Calculated properties

Task: estimate the transition-state theory on HSE06-D3(BJ)//r2SCAN+rVV10 result for the etch step (*N)2HfF2 + H2O(g) → (*N)HfF2(OH) + *NH (H2O breaking the Hf-N back bond; once the site has reacted with 1 HF; Hf in place of the reacting Si atom; the site also has a dative bond to *NH; the site also has a dative bond to *NH2) on β-Si3N4(0001) surface with 6.0 NH2 groups and 6.0 NH groups per nm² (periodic slab with a lateral area of 1.50 nm²) (remark: r2SCAN+rVV10 missed its lab check on barriers; a higher saddle may lie on the way).
Answer: base-10 logarithm of the reaction rate in s⁻¹ per unoccupied site, starting from the gaseous reactant at 1 Torr and 25 °C -10.2, base-10 logarithm of the reaction rate in s⁻¹ per unoccupied site, starting from the gaseous reactant at 1 Torr and 250 °C -5.2, base-10 logarithm of the reaction rate in s⁻¹ per unoccupied site, starting from the gaseous reactant at 1 Torr and 600 °C -2.4, log10 of the elementary-step rate constant in s⁻¹ from the adsorbed state at T = 25 °C -8.9, log10 of the elementary-step rate constant in s⁻¹ from the adsorbed state at T = 250 °C -0.1 and log10 of the elementary-step rate constant in s⁻¹ from the adsorbed state at T = 600 °C 4.5

Task: estimate the ωB97M-V//ωB97X-D3(BJ) result for the gas-phase dissociation GeH2(NH2)⁻ → GeH(NH2) + H⁻ (remark: not checked against measurements).
Answer: dissociation energy at 0 K 2.28 eV

Task: estimate the transition-state theory on optB88-vdW//r2SCAN+rVV10 result for the reaction O-H* + MoO2Cl2 → O-MoO2Cl* + HCl at a full inhibitor layer of methanesulfonic acid (bound by MeSO3H + OH* → CH3SO3* + H2O; 3.6 per nm²), less one molecule per cell, on a-Al2O3 slab with 7.2 surface OH per nm² (1.11 nm² periodic slab, gas held at 10 Pa) (remark: not checked against measurements; one patch of a glass that a learned potential made; the slab has a lower form; with estimated vibrations).
Answer: base-10 logarithm of the per-site net rate in s⁻¹ at 250 °C, assuming no competing reactions -0.1, base-10 logarithm of the per-site net rate in s⁻¹ at 400 °C, assuming no competing reactions -0.2 and base-10 logarithm of the per-site net rate in s⁻¹ at 550 °C, assuming no competing reactions -0.2

Task: estimate the r2SCAN result for an H on metal at an O vacancy holding one H (charge +1) in In-Ga-Zn oxide (amorphous, 4:1:1 metal atomic ratio) (remark: such values missed their lab check, which had only other elements; a learned potential made the glass; some sites include a lasting rearrangement of the glass).
Answer: mean magnitude of the ²H quadrupolar coupling constant C_Q over 12 sites 0.043 MHz, magnitude of the ²H NQCC C_Q, lowest of 12 sites 0.015 MHz, largest absolute ²H quadrupole coupling constant C_Q among 12 sites 0.077 MHz and 1σ width of the distribution of ²H quadrupolar coupling (C_Q) magnitudes over 12 sites 0.020 MHz

Q: What does DD-RSH-CAM give for an I atom occupying a Ge lattice site in tetragonal ordered Ge0.25Si0.75 (No. 115) (ordered alloy) (remark: this method missed its lab check)?
A: The minimum stable charge q_min is 0.00 e.

Task: estimate the HSE06 on r2SCAN+rVV10 geometries result for a 4-layer stack of MoSe2 in AbA BaB AbA BaB stacking (sites lettered from the bottom, anions in capitals) (remark: not checked against measurements).
Answer: V_2 − V_1 (mean electrostatic potential at each layer's atoms, layers numbered from the bottom) 7.6 mV, V_3 − V_2 (mean electrostatic potential at each layer's atoms, layers numbered from the bottom) 0.0 mV and V_4 − V_3 (mean electrostatic potential at each layer's atoms, layers numbered from the bottom) -7.6 mV

Q: What does ωB97M-V//ωB97X-D3(BJ) give for gaseous Ir(acac)2⁺ (triplet, cation of: bis(acetylacetonato)iridium) (remark: the singlet is spin-contaminated, so the true gap is probably about twice this)?
A: The singlet–triplet electronic energy gap (ES − ET) is 0.19 eV.

Q: What does r2SCAN+rVV10 give for ZrO2:Dy (Pca2₁, 6.25% cation-site substitution, 1.56% of O sites vacant for charge balance) (zero stress, single Zr30Dy2O63 SQS cell, homogeneous polarization switching with polar and spacer layers interchanged)?
A: The mean anion displacement relative to the cations is 0.523 Å and the Z* of an anion averaged over its travel is -1.97 e.